First-principles data

Pt2ZnGe2, film, in (11-20) orientation,, roughly 9 angstroms thick, using the ordered phase's crystallographic axes, outermost platinum atoms replaced by nickel; HISS; work function φ: 4.5 eV
Fe5O8, film, in (110) orientation,, thickness ≈ 10 Å, Se substituted for the outermost O; r2SCAN (remark: doubtful); work function φ: 6.1 eV